Simulation summary

When the reaction O-[C4H12NSi]* + Ru(EtCp)(dmpd) → O-Ru(EtCp)* + [C4H12NSi]dmpd (Ru(EtCp)(dmpd) = (2,4-dimethylpentadienyl)(ethylcyclopentadienyl)ruthenium) at a full inhibitor layer of bis(dimethylamino)dimethylsilane (bound by SiMe2(NMe2)2 + H* → SiC4H12N* + C2H7N; 2.1 per nm²), less one molecule per cell, on OH-terminated amorphous SiO2 (4.1 OH nm⁻²) (lateral cell area 1.45 nm², under 10 Pa of gas) is calculated with transition-state theory on optB88-vdW//r²SCAN+rVV10 (remark: not checked against measurements; from a constrained structure, not a true saddle; one patch of a glass that a learned potential made; the final products' energy is unknown; the reference layer relaxed to a lower form; the slab has a lower form; with estimated vibrations), the common logarithm of the net per-site reaction rate in s⁻¹ at 150 °C, competition from other reactions ignored is -31.7, the common logarithm of the net per-site reaction rate in s⁻¹ at 250 °C, competition from other reactions ignored is -26.0 and the common logarithm of the net per-site reaction rate in s⁻¹ at 350 °C, competition from other reactions ignored is -22.1.